DFT results

added gallium atom in amorphous SiOₓ at x = 1.5, Fermi energy at midgap
functional: DD-PBE0 on r2SCAN geometries
remark: not checked against measurements; the glass is a bond-switching model
lowest-energy charge state: 1 e

amorphous InGaZnO4 quenched at 3 K/ps, interstitial H (charge 0; with a neutral H atom or a hole on O)
functional: LAK on r2SCAN geometries
remark: not checked against measurements; a learned potential made the glass; such forms are almost never the stable ones; most sites ionize in HSE06
average overall EPR linewidth (standard deviation) from In, Ga and H hyperfine interactions for 13 sites: 18.6 mT
SD of the complete ESR hyperfine pattern from In, Ga and H (minimum of 13 sites): 15.5 mT
highest root-mean-square width of the overall ESR hyperfine envelope from In, Ga and H nuclei among 13 sites: 28.7 mT
site-to-site scatter (1σ, 13 sites) in the standard deviation of the entire EPR pattern arising from In, Ga and H hyperfine interactions: 3.6 mT

m-hafnium(IV) oxide, hafnium-site chromium (Cr_Hf), charge +1, spin 1/2, about C1 symmetry, nucleus: Hf with 7 O at 2.05 to 2.28 Å, 3.32 Å from the atom with the most spin
functional: HSE06
remark: hardly checked against measurements for such a metal; the isotropic part lacks core polarization
¹⁷⁷Hf isotropic hyperfine parameter a_iso: 12.9 MHz
b(¹⁷⁷Hf) in A∥ = a + 2b: 0.85 MHz

clean CoSi2(111) surface with Si–Co–Si trilayer termination, surface Si atom (bonded to 3 Co and 3 Si, and to Cl of the adsorbate; 0.1 Å below the adsorbate-free surface's top heavy atom) beside reacted GeCl4 (split into Cl3Ge (on Co and Si) and Cl (on Co and Si)), at a coverage of 0.91/nm²
functional: r2SCAN on r2SCAN+rVV10 geometries
remark: other products may be lower
Bader effective charge of silicon in the ground state: 0.93 e
Bader charge on Si in the core-hole state, including the charge of the hole: -0.01 e

the gas-phase protolysis Zn(CH3)2 + N2H4 → Zn(NH2NH)(CH3) + CH4
functional: CCSD(T)//ωB97X-D3(BJ)
remark: the same calculation in ωB97M-V missed its lab check on activation energies; its basis overbinds saddles with such heavy atoms, so the barrier is probably too low
enthalpy of activation at 298 K (singlet pathway, from separated reactants): 96.5 kJ mol⁻¹

elementary step Ta(CH3O)3(ad) → Ta(CH3O)2(ad) + CH3O(ad) on ε-TaN(10-11) terminated by N atoms
functional: r2SCAN+rVV10//rev-vdW-DF2
remark: the same calculation in rev-vdW-DF2 missed its lab check
Ea from the adsorbed reactant: 0.52 eV

complex between the products Nb(CH3)3Cl and HCl of the gas-phase Nb(CH3)3Cl2 + H abstraction reaction, spin-1/2 state
functional: ωB97M-V//ωB97X-D3(BJ)
remark: not checked against measurements
enthalpy change from the free reactants at 298 K: -66.1 kJ mol⁻¹

gaseous Zr(C5Me5)(CH6B)3 (CH6B has SMILES [BH3-]C), from the crystal with space group P43, 4 formula units per primitive cell
functional: rev-vdW-DF2
magnitude of the molecular dipole: 4.39 D
average Zr–C bond length: 2.536 Å
average Zr–B bond length: 2.366 Å